DFT results

crystal; space group; case; theory; remark; result
adsorbate-free W(110); -; "N atom (bonded to 2 C and Ti, and to W of the surface; one of 3 alike) of intact adsorbed Ti(NMe2)4, coverage 0.88 × 10¹⁴ cm⁻²"; PBEsol ΔSCF on r²SCAN+rVV10 geometries; "not checked against measurements; at best metastable, as a reacted form is lower"; N 1s BE shift vs. N bonded to 2 C and Ti in Ti(NMe2)4(g) (adsorbate-free surface WF added) 0.73 eV
TaN(100) (cubic, clean, distorted); -; N atom (bonded to O, and to Ta of the surface) of intact adsorbed NO, coverage 0.65 × 10¹⁴ cm⁻²; r²SCAN ΔSCF on r²SCAN+rVV10 geometries; "not checked against measurements; the thin slab distorts; the surface is metastable, as it has a lower form; the slab is probably too thin, so it may be 0.4 eV off; a bond of the surface opens"; "XPS chemical shift of N 1s vs. N bonded to 3 H in NH3(g) (adsorbate-free surface work function added) -4.62 eV; initial-state N 1s binding energy shift (vs. N bound to 3 H in gaseous NH3, work function of the adsorbate-free surface added) 0.71 eV; final-state (FS) term of the N 1s CLS (ref. N bound to 3 H in NH3 gas, adsorbate-free surface WF added) -5.33 eV"
pristine In0.5Ga0.5As(110); -; N atom (bonded to 2 C, and to Ga of the surface) of intact adsorbed pyridine, coverage 0.69 × 10¹⁴ cm⁻²; r²SCAN ΔSCF on r²SCAN+rVV10 geometries; "not checked against measurements; the alloy is an ordered stand-in; less sure, as electrons probably drifted into a level that the hole pulls down"; "core-level binding-energy shift of N 1s with respect to N bonded to 2 C in pyridine vapor 0.16 eV; final-state (screening) part of the N 1s shift (relative to N bonded to 2 C in gaseous pyridine) -2.43 eV"
dehydrated a-SiO2 (strained, exposed Si sites, 1.4 free OH nm⁻²); -; "N atom (bonded to 2 C and Zr, and to Si of the surface; one of 2 alike) of intact adsorbed ZrCp(NMe2)3, coverage 0.69 × 10¹⁴ cm⁻²"; r²SCAN ΔSCF on r²SCAN+rVV10 geometries; "not checked against measurements; one small patch, and a learned potential made the glass; the surface is metastable, as it has a lower form; partly dissociated, with a bond stretched by over 18%; at best metastable, as a reacted form is lower"; "ΔEB(N 1s) referenced to the mean of 3 N atoms bonded to 2 C and Zr in gas-phase CpZr(NMe2)3 2.22 eV; initial-state part of the N 1s shift (relative to N bonded to 2 C and Zr in gaseous ZrCp(NMe2)3, a mean over 3 such atoms) 2.76 eV; final-state (screening) part of the N 1s shift (relative to N bonded to 2 C and Zr in gaseous ZrCp(NMe2)3, a mean over 3 such atoms) -0.54 eV"
SiO2 on the polar faces of GaN; -; "N atom (bonded to 1 Si at 1.77 Å and 3 Ga at 1.98 to 2.04 Å; bonded to the added Si; 1.4 Å into the GaN from the interface at the Ga face (0001) of GaN) at a Ga dangling bond (backed by three N) with Si in place of the Ga (charge +1; spin moment 1 μB; 0.8 Å into the GaN from the interface at the Ga face (0001) of GaN) in a stack"; PBEsol ΔSCF on HSE06 geometries; "atoms' shifts narrowly missed their lab check; one small model of the interface; the mean of any spin-split line"; N 1s XPS chemical shift relative to the average binding energy inside defect-free GaN 0.58 eV
nitrided 4H-SiC(11-20)/SiO2 stack; -; "N atom (bonded to 3 Si at 1.75 to 1.77 Å; 5.9 Å from the defect's centre; 0.9 Å into the 4H-SiC from the interface) at interstitial H (charge -1; 3.5 Å into the amorphous SiO2 from the interface) in a stack"; r²SCAN ΔSCF on HSE06 geometries; "atoms' shifts narrowly missed their lab check; one small model of the interface"; N 1s core-level shift relative to the same atom in the defect-free structure -0.33 eV
bare Ag(111); -; "N atom (in H3N2; bonded to H and N, and to 2 Ag of the surface) of the adsorbed product of the step N2H4 → NHNH2* + H* (N2H4 dissociates at a bond to H), coverage 0.87 per nm²"; RPBE ΔSCF on r²SCAN+rVV10 geometries; "not checked against measurements; the product may have lower forms"; N 1s binding energy shift with respect to N bound to 2 H and another N in gaseous N2H4 (adsorbate-free surface's work function added) -3.71 eV
AlN (aluminium nitride); -; defect pair of Al-site Si and Al-site Zn (Si_Al–Zn_Al), charge 0, atom: N with 1 Si at 1.73 Å, 2 Al at 1.89 to 1.90 Å and 1 Zn at 2.08 Å, 1.7 Å from the defect; PBEsol ΔSCF on r²SCAN geometries; such values missed their lab check; N 1s core-level binding energy shift from the defect-free crystal 0.25 eV
clean m-ZrO2(-111); -; "N atom (bonded to 2 C and Zr; one of 2 alike) of intact adsorbed Zr(NEtMe)4, coverage 0.75 × 10¹⁴ cm⁻²"; HSE06 ΔSCF on r²SCAN+rVV10 geometries; not checked against measurements; N 1s core-electron binding energy shift ΔCEBE relative to N with 2 C and Zr as bonded neighbours in Zr(NEtMe)4 vapour -0.50 eV
O-covered Ir(111) (0.25 ML, fcc sites, 2×2); -; "N atom (bonded to 2 H and C, and to Ir of the surface; donating 2 H bonds to O) of intact adsorbed tBuNH2, coverage 0.98 × 10¹⁴ cm⁻²"; r²SCAN ΔSCF on r²SCAN+rVV10 geometries; not checked against measurements; "core-level N 1s binding-energy shift (relative to N bonded to 2 H and C in gaseous tBuNH2, after adding the adsorbate-free surface's work function) 0.43 eV; initial-state part of the N 1s shift (relative to N bonded to 2 H and C in gaseous tBuNH2, after adding the adsorbate-free surface's work function) 3.45 eV; final-state (screening) part of the N 1s shift (relative to N bonded to 2 H and C in gaseous tBuNH2, after adding the adsorbate-free surface's work function) -3.02 eV"
Si4O5N2/Si(001) stack; -; "N atom (bonded to 3 Si at 1.72 to 1.77 Å; 3.3 Å from the defect's centre; 4.0 Å into the amorphous Si4O5N2 from the interface) at an N dangling bond (backed by two Si) with S in place of the N (charge 0; 4.0 Å into the amorphous Si4O5N2 from the interface) in a stack"; r²SCAN ΔSCF on HSE06 geometries; "atoms' shifts narrowly missed their lab check; one small model of the interface"; N 1s core-level shift relative to the same atom in the defect-free structure 0.13 eV
monoclinic HfO2(001) after fluorination, with 7.6 F atoms/nm² in bridge sites; -; N atom (bonded to 2 C and Hf) of intact adsorbed HfCp(NMe2)3, coverage 0.95 × 10¹⁴ cm⁻²; HSE06 ΔSCF on r²SCAN+rVV10 geometries; "not checked against measurements; one of several forms of this termination; the surface is metastable, as it has a lower form"; nitrogen 1s core-electron binding-energy shift relative to N bonded to 2 C and Hf in gaseous HfCp(NMe2)3, averaged over 3 such atoms 0.58 eV
Si3N4 with an overlayer of SiO2; -; "N atom (bonded to 3 Si at 1.77 to 1.81 Å; 4.6 Å from the defect's centre; 5.2 Å into the amorphous Si3N4 from the other interface) at an N vacancy (charge 0; spin moment 1 μB; 6.2 Å into the amorphous Si3N4 from the interface) in a stack"; PBEsol ΔSCF on HSE06 geometries; "atoms' shifts narrowly missed their lab check; one small model of the interface; the mean of any spin-split line"; core-level shift (CLS) of N 1s from its mean binding energy inside the pristine (defect-free) amorphous Si3N4 0.46 eV
amorphous InGaZnO4 with 6.9 OH per nm²; -; "N atom (bonded to 2 C and Ga; accepting an H bond from O) of intact adsorbed Ga(NMe2)3, coverage 0.86 per nm²"; r²SCAN ΔSCF on r²SCAN+rVV10 geometries; "not checked against measurements; one small patch, and a learned potential made the glass; the surface is metastable, as it has a lower form; a bond of the surface opens"; "core-level N 1s binding-energy shift (relative to N bonded to 2 C and Ga in gaseous Ga(NMe2)3) -0.21 eV; initial-state part of the N 1s shift (relative to N bonded to 2 C and Ga in gaseous Ga(NMe2)3) 0.70 eV; final-state (screening) part of the N 1s shift (relative to N bonded to 2 C and Ga in gaseous Ga(NMe2)3) -0.91 eV"
h-boron nitride; P6_3/mmc, no. 194; defect pair of B-site Si and a vacancy on the B sublattice (Si_B–V_B), at the measured lattice, charge -2, atom: N with 2 B at 1.42 to 1.59 Å and 1 Si at 1.64 Å, part of the defect; PBEsol ΔSCF on r²SCAN geometries; such values missed their lab check; N 1s core-level binding energy shift from the defect-free crystal -2.63 eV
Si(100)-(2×1) with one OH and one H coadsorbed on each dimer in a non-alternating arrangement along the row; -; "N atom (in a molecule with no bond to the surface; bonded to 2 C) of intact adsorbed 1,2,4-triazole, coverage 0.85 × 10¹⁴ cm⁻²"; PBEsol ΔSCF on r²SCAN+rVV10 geometries; "not checked against measurements; the surface is metastable, as it has a lower form"; core-level N 1s binding-energy shift (relative to N bonded to 2 C in gaseous triazole) -1.29 eV
β-Si3N4 (0001) facet functionalized with OH at 6.0/nm² and NH at 6.0/nm²; -; "N atom (in C8H25N4Zr; bonded to 2 C and Zr; accepting an H bond from O; one of 3 alike) of reacted Zr(NMe2)4 (turned into C8H25N4Zr (with H from the slab, on O)), coverage 0.67 × 10¹⁴ cm⁻²"; r²SCAN ΔSCF on r²SCAN+rVV10 geometries; "not checked against measurements; the surface is metastable, as it has a lower form; other products may be lower"; "binding-energy shift of the N 1s photoelectron peak relative to the N site bonded to 2 C and Zr in the gas-phase TDMAZ precursor 0.51 eV; initial-state contribution to the N 1s core-level shift relative to N bonded to 2 C and Zr in gas-phase Zr(NMe2)4 1.30 eV; final-state component of the N 1s XPS shift relative to N with 2 C and Zr neighbors in gaseous tetrakis(dimethylamido)zirconium -0.79 eV"
monoclinic HfO2(010) sandwiched between TiN(001) electrodes with an excess of 7.5 O atoms/nm²; -; "N atom (bonded to 5 Ti at 2.01 to 2.20 Å; 2.9 Å from the defect's centre; 2.5 Å into the electrode from the electrode's outer plane) at interstitial O (2.4 Å into the electrode from the electrode's outer plane) in a stack"; PBEsol ΔSCF on r²SCAN geometries; "atoms' shifts narrowly missed their lab check; one small model of the interface; includes a wider rearrangement of the stack"; "N 1s core-level shift relative to the same atom in the defect-free structure -0.16 eV; N 1s ΔBE, initial-state part (with defect minus without, same atom) -0.12 eV; final-state (screening) contribution to the N 1s binding energy shift relative to the same atom in the defect-free structure -0.04 eV"
wurtzite GaN; P63mc; interstitial Au, charge +1, atom: N with 3 Ga at 1.90 to 2.04 Å and 1 Au at 1.97 Å, 2.0 Å from the defect; r²SCAN ΔSCF; such values missed their lab check; "N 1s core-level binding energy shift from the defect-free crystal 0.04 eV; N 1s BE shift due to initial-state effects, relative to the perfect lattice 0.19 eV; ΔEB(N 1s) due to final-state effects (vs. the pristine host) -0.15 eV"